Computed values

the reaction AlH2(iPr-amd)* → AlH2* + iPr-amd* on Al-terminated NiAl(100), iPr-amd: N,N'-diisopropylacetamidinate by harmonic transition-state theory on RPBE//rev-vdW-DF2 (remark: the barrier may be far too high, as the path may not begin at the reactant's lowest pose) => log10 k_fwd (s⁻¹) at 200 °C 9.9, log10 k_fwd (s⁻¹) at 300 °C 10.6, log10 k_fwd (s⁻¹) at 400 °C 11.1, log10 of the backward rate constant in site⁻¹ s⁻¹ at 300 °C and unit coverages 1.6, base-10 logarithm of the reactive sticking coefficient at 300 °C -3.2